Computed values

Compound  Space group  Functional  Result
LaTe₃Y  Pnma, no. 62  r2SCAN+rVV10  elastic constant C44 30.8 GPa; elastic constant C55 29.8 GPa; elastic constant C66 38.4 GPa
Ru₂Y₃Zn₄  C2/m, no. 12  r2SCAN  bulk elastic modulus 88 GPa